Formula  Space group  System  Method  Result
InTe  Fm-3m  (210) surface  r²SCAN+rVV10  E_vac − E_F 4.4 eV
Sb₂Se₂S  R3̄m, no. 166  -  vdW-DF3-opt2  mass per unit volume 5.55 g/cm³; energy above the convex hull of competing phases -2 meV/atom